DFT-r2SCAN gives N interstitial at the asymmetric 70° (10 -6 -4 1)/(8 -6 -2 -9) grain boundary in hcp Ru (site no. 2 of 130 in order of increasing energy from a machine-learning potential, 0.99 solutes per nm²) a closest N-Ru approach of 1.96 angstrom, a q_Bader(N solute) of -1.04 e and a V_Voronoi(N solute) of 10.3 Å^3.
DFT-r2SCAN gives interstitial N diffusion in Ru2Al3 (I4/mmm) (rate-limiting transition state for 3D diffusion, N with 2 Ru and 2 Al neighbors) a d_min(N-Ru) of 1.87 angstrom, a d_min(N-Al) of 1.90 angstrom, a d(N–nearest ideal Ru site) of 1.63 angstrom and a N jump distance of 1.46 angstrom.